{"formula": "4H-SiC", "sg": "No. 186", "case": "H_i–Ga_Si, in its lowest form at each charge", "xc": "HSE06", "remark": "the pair may not be bound; its two charges lie on unlike sites or axes; not checked against measurements", "(2−/0) transition level above the valence band [eV]": 2.58, "shift per unit pressure of the (0/-2) defect level measured from the valence band edge, E_T − E_V [meV/GPa]": 0, "∂(E_CBM − ε(0/-2))/∂P [meV/GPa]": 2}
{"formula": "cubic GaAs", "case": "V_As–B_Ga, net spin 1 μB at charge 0 and 0 μB at charge -1, in a metastable form at charge 0", "xc": "HSE06", "remark": "the same atoms are lower as another defect; the pair isn't bound at some charges", "(−/0) acceptor level above the valence band [eV]": 0.92, "(−/0) acceptor level below the conduction band [eV]": 0.43}
{"formula": "adatom of Cl on the Se face of free-standing Janus 2H-WSSe monolayer", "xc": "dielectric-dependent range-separated hybrid r²SCAN", "remark": "such values missed their lab check", "(−/0) acceptor level above the valence band [eV]": 1.06, "(−/0) acceptor level below the conduction band [eV]": 1.71, "defect level ε(0/-1) with respect to the vacuum level [eV]": -5.06}
{"formula": "ferroelectric Ta2Bi2SrO9", "case": "In_Ta center", "xc": "HSE06", "remark": "the host's gap is unsure", "(2−/0) transition level above the valence band [eV]": 0.84, "(2−/0) transition level below the conduction band [eV]": 2.92}
{"formula": "cubic Al3GaP4", "sg": "No. 215", "case": "Mg_Ga center, an ordered alloy", "xc": "HSE06 + a hydrogenic model with r²SCAN's band mass", "remark": "not checked against measurements", "(−/0) acceptor level above the valence band [eV]": 0.12, "(−/0) acceptor level below the conduction band [eV]": 2.19}
{"formula": "alpha-quartz SiO2", "sg": "P3221", "case": "C on O's site next to interstitial K, in its lowest form at each charge", "xc": "DD-r²SCAN", "remark": "not checked against measurements", "(0/+) donor level above the valence band [eV]": 5.49}
{"formula": "B1 PbS", "case": "Al_Pb center", "xc": "DD-RSH-CAM + a hydrogenic model with r²SCAN's band mass", "remark": "spin-orbit coupling matters here, and is left out; this method missed its lab check", "(0/+) donor level above the valence band [eV]": 0.59, "(0/+) donor level below the conduction band [eV]": 0.00}
{"formula": "ZrHfO4", "sg": "No. 2", "case": "Ca_Hf center, an ordered alloy", "xc": "r²SCAN with HSE06 band edges + a polaron self-interaction correction", "remark": "a charge may not be stable; the host's gap may be too narrow; the carriers probably lie mostly on the host's atoms", "(−/0) acceptor level above the valence band [eV]": 1.08, "(−/0) acceptor level below the conduction band [eV]": 4.30, "(2−/−) double acceptor level above the valence band [eV]": 1.11, "(2−/−) double acceptor level below the conduction band [eV]": 4.27}
{"formula": "monoclinic Al7ScN8", "sg": "No. 8", "case": "Pb_Al center, an ordered alloy, on the 2a site with 4 N neighbours at a mean 1.91 Å", "xc": "DD-RSH-CAM", "remark": "spin-orbit coupling matters here, and is left out; a charge may not be stable; this method missed its lab check", "(2−/−) double acceptor level above the valence band [eV]": 5.71, "(2−/−) double acceptor level below the conduction band [eV]": 0.29, "(3−/2−) triple acceptor level above the valence band [eV]": 5.98, "(3−/2−) triple acceptor level below the conduction band [eV]": 0.03}
{"formula": "ferroelectric NbLiO3", "sg": "No. 161", "case": "vanadium dopant on a niobium site", "xc": "DD-RSH-CAM", "remark": "less sure for a partly filled d or f shell; the carriers may be the host's own; a charge may not be stable; this method missed its lab check", "(0/2+) transition level above the valence band [eV]": 2.22, "(0/2+) transition level below the conduction band [eV]": 3.97}
{"formula": "m-ZrO2", "case": "Se_O center, on the O site with 4 Zr neighbours at a mean 2.21 Å, net spin 0 μB at charge +6 and 1 μB at charge +5, in a metastable form at charge +6", "xc": "DD-r²SCAN", "remark": "it has rearranged away from the named sites; one charge is never the lowest (negative U); an unsure charge correction", "(5+/6+) transition level above the valence band [eV]": 1.19, "(5+/6+) transition level below the conduction band [eV]": 4.82}